Q: What does RPBE give for P-for-Co substitution at the Σ11 (113)[11̄0] symmetric tilt grain boundary in cubic fluorite-type CoSi₂ (one solute atom per 0.94 nm²) (remark: not checked against measurements; the fracture surfaces are metastable)?
A: The Rice-Wang change in work of separation per solute atom, solute left in its as-cleaved position (negative if embrittling) is -0.70 eV.

Q: What does r²SCAN give for a Ge dangling bond (backed by two Si and one Ge) with added NH2 near the interface of SiO2 on relaxed Si0.5Ge0.5(001) (0.9 Å into the Si0.5Ge0.5 from interface 1) (remark: one site in one model; the site was built around H, so may be tight; a lower structure may be missing; not checked against measurements)?
A: The free-radical NH₂ binding energy (positive for binding), total charge 0 unchanged is 3.16 eV, the ΔE_b (positive if bound) relative to a free NH₂ radical for E_F = E_VBM(Si₀.₅Ge₀.₅) is 3.16 eV, the E_b (>0 bound, free NH₂ radical reference) at midgap E_F of Si₀.₅Ge₀.₅ is 2.95 eV and the binding energy relative to the gas-phase NH₂ radical (positive when bound), Fermi energy at the CBM of Si₀.₅Ge₀.₅ is 2.65 eV.